Computed values

## LiNp2VO8 in Cmmm
r2SCAN results
Np spin moment magnitude (with SOC): 1.21 Bohr magnetons
V spin moment magnitude (with SOC): 0.88 Bohr magnetons
total spin magnetic moment with spin-orbit coupling: 3.78 μB per formula unit

## FeNi6Pt5 in Immm
r2SCAN results
Fe spin moment magnitude (with SOC): 3.31 Bohr magnetons
Ni spin moment magnitude (with SOC): 0.92 Bohr magnetons
Pt spin moment magnitude (with SOC): 0.34 Bohr magnetons
total spin magnetic moment with spin-orbit coupling: 9.97 μB per formula unit

## HfZr3Zn8 in P3m1
r2SCAN results
Hf spin moment magnitude (with SOC): 0.61 Bohr magnetons
Zr spin moment magnitude (with SOC): 0.74 Bohr magnetons
total spin magnetic moment with spin-orbit coupling: 4.61 μB per formula unit

## MnHfTiO6 in P4_2nm
r2SCAN+U results
Mn spin moment magnitude (with SOC): 2.62 Bohr magnetons

## SnV4Se8 in F-43m
r2SCAN results
V spin moment magnitude (with SOC): 1.84 Bohr magnetons
total spin magnetic moment with spin-orbit coupling: 7.72 μB per formula unit

## NaNiMnTe3 in P2_1/m
r2SCAN results
Ni spin moment magnitude (with SOC): 0.82 Bohr magnetons
Mn spin moment magnitude (with SOC): 3.94 Bohr magnetons
Te spin moment magnitude (with SOC): 0.12 Bohr magnetons
total spin magnetic moment with spin-orbit coupling: 2.60 μB per formula unit

## K2Pu2I2Cl5 in I4/mmm
r2SCAN+rVV10 results
Pu spin moment magnitude (with SOC): 4.93 Bohr magnetons

## MnAlCm3S7 in P6_3
r2SCAN results
Mn spin moment magnitude (with SOC): 4.19 Bohr magnetons
size of the spin moment μS per curium atom with spin-orbit interaction included: 6.54 Bohr magnetons